Calculated properties

| Crystal | Space group | Functional | Elastic stiffness constant C11 [GPa] | Elastic stiffness constant C12 [GPa] | Elastic stiffness constant C13 [GPa] | Elastic stiffness constant C22 [GPa] | Elastic stiffness constant C23 [GPa] | Elastic stiffness constant C33 [GPa] |
|---|---|---|---|---|---|---|---|---|
| YNbB3 | P21/m, No. 11 | r2SCAN meta-GGA | 356 | 54.1 | 99.0 | 468 | 82.5 | 355 |
| SrEr2S4 | Pnma, No. 62 | r2SCAN meta-GGA | 100 | 37.1 | 41.1 | 137 | 46.7 | 129 |